{"compound": "K2HOCl", "space_group": "P21/m", "method": "PBEsol", "lowest zone-center optical phonon frequency (negative if imaginary) [1/cm]": 57.29}
{"compound": "CoMn₂V", "space_group": "Fm-3m, #225", "method": "MACE-MPA-0 (machine-learned potential)", "lowest zone-center optical phonon frequency (negative if imaginary) [1/cm]": 163.5}
{"compound": "Ir₂FeMg", "space_group": "Fm-3m, #225", "method": "PBEsol", "lowest zone-center optical phonon frequency (negative if imaginary) [1/cm]": 145.9}
{"compound": "NiMoNb₂", "space_group": "P4/mmm, #123", "method": "MACE-MPA-0 (machine-learned potential)", "lowest zone-center optical phonon frequency (negative if imaginary) [1/cm]": 97.36}
{"compound": "Zn₂Pd₈Sb", "space_group": "C2/m, #12", "method": "PET-OMat-S (machine-learned potential)", "lowest zone-center optical phonon frequency (negative if imaginary) [1/cm]": 61.52}
{"compound": "Ag₃BrI₂", "space_group": "Imm2, #44", "method": "PBEsol", "lowest zone-center optical phonon frequency (negative if imaginary) [1/cm]": 23.02}
{"compound": "V5Ru6Zn", "space_group": "Cmmm", "method": "PET-MAD-S 1.6 (machine-learned potential)", "lowest zone-center optical phonon frequency (negative if imaginary) [1/cm]": 100.4}
{"compound": "Al₃PdZr₂", "space_group": "P6₃/mmc, #194", "method": "PBEsol", "lowest zone-center optical phonon frequency (negative if imaginary) [1/cm]": 91.21}
{"compound": "SnInY", "space_group": "P3m1, #156", "method": "MACE-MPA-0 (machine-learned potential)", "lowest zone-center optical phonon frequency (negative if imaginary) [1/cm]": 103.5}
{"compound": "IrSiTe", "space_group": "P21/c", "method": "PET-OMat-S (machine-learned potential)", "lowest zone-center optical phonon frequency (negative if imaginary) [1/cm]": 87.12}
{"compound": "Sc₄La₂Ge₃O₂", "space_group": "I4/mmm, #139", "method": "MACE-MPA-0 (machine-learned potential)", "lowest zone-center optical phonon frequency (negative if imaginary) [1/cm]": 59.59}
{"compound": "Rh3PtAl4", "space_group": "P4/mmm", "method": "PET-MAD-S 1.6 (machine-learned potential)", "remark": "doubtful: it relaxed to a cell whose proportions differ from the given one's by over 8%", "lowest zone-center optical phonon frequency (negative if imaginary) [1/cm]": 75.17}
{"compound": "BiRh₆Mg₅", "space_group": "Cmmm, #65", "method": "PET-OMAD-S (machine-learned potential)", "lowest zone-center optical phonon frequency (negative if imaginary) [1/cm]": 84.90}
{"compound": "RuIrCo4", "space_group": "Amm2", "method": "PBEsol", "lowest zone-center optical phonon frequency (negative if imaginary) [1/cm]": 110.5}
{"compound": "Zn₂Au₂Ti", "space_group": "Cmcm, #63", "method": "PBEsol", "lowest zone-center optical phonon frequency (negative if imaginary) [1/cm]": 43.90}
{"compound": "Cu₃LaGe₂", "space_group": "P6₃/mmc, #194", "method": "PBEsol", "lowest zone-center optical phonon frequency (negative if imaginary) [1/cm]": 47.35}
{"compound": "SnGeSe4", "space_group": "P-42c", "method": "PBEsol", "lowest zone-center optical phonon frequency (negative if imaginary) [1/cm]": 41.15}
{"compound": "HfCoSi", "space_group": "P4/nmm", "method": "PBEsol", "lowest zone-center optical phonon frequency (negative if imaginary) [1/cm]": 108.0}
{"compound": "ordered InP₀.₂₅As₀.₇₅", "space_group": "Pmn2₁, #31", "method": "PBEsol", "lowest zone-center optical phonon frequency (negative if imaginary) [1/cm]": 31.72}
{"compound": "NiLaGe", "space_group": "P6₃/mmc, #194", "method": "PBEsol", "lowest zone-center optical phonon frequency (negative if imaginary) [1/cm]": 75.62}
{"compound": "PdScSi", "space_group": "P-6m2, #187", "method": "PET-MAD-S 1.6 (machine-learned potential)", "lowest zone-center optical phonon frequency (negative if imaginary) [1/cm]": 109.3}
{"compound": "CuAgAuPd", "space_group": "P4mm, #99", "method": "PET-MAD-S 1.6 (machine-learned potential)", "lowest zone-center optical phonon frequency (negative if imaginary) [1/cm]": 74.49}
{"compound": "Pd₂S₃", "space_group": "Pmmn, #59", "method": "rVV10", "lowest zone-center optical phonon frequency (negative if imaginary) [1/cm]": 57.18}
{"compound": "Au4InSi", "space_group": "P-1", "method": "PBEsol", "lowest zone-center optical phonon frequency (negative if imaginary) [1/cm]": 23.59}
{"compound": "Mo₆WNb₂", "space_group": "C2/m, #12", "method": "PET-OMAD-S (machine-learned potential)", "lowest zone-center optical phonon frequency (negative if imaginary) [1/cm]": 141.3}
{"compound": "AgCsS₃", "space_group": "C2/c, #15", "method": "PBEsol", "lowest zone-center optical phonon frequency (negative if imaginary) [1/cm]": 33.43}
{"compound": "LaTiNi2Ge2", "space_group": "P-3m1", "method": "SevenNet-l3i5 (machine-learned potential)", "lowest zone-center optical phonon frequency (negative if imaginary) [1/cm]": 74.85}
{"compound": "NbW4", "space_group": "C2/m", "method": "PBEsol", "lowest zone-center optical phonon frequency (negative if imaginary) [1/cm]": 131.7}
{"compound": "AlCo₂Ti", "space_group": "Imm2, #44", "method": "PBEsol", "lowest zone-center optical phonon frequency (negative if imaginary) [1/cm]": 169.7}
{"compound": "AlCdSbS", "space_group": "R3m, #160", "method": "PET-OMat-S (machine-learned potential)", "lowest zone-center optical phonon frequency (negative if imaginary) [1/cm]": 44.36}
{"compound": "In₅Ag₄", "space_group": "C2/m, #12", "method": "PBEsol", "lowest zone-center optical phonon frequency (negative if imaginary) [1/cm]": 31.17}
{"compound": "Zn₂NiCo", "space_group": "Fm-3m, #225", "method": "PET-OMat-S (machine-learned potential)", "lowest zone-center optical phonon frequency (negative if imaginary) [1/cm]": 191.3}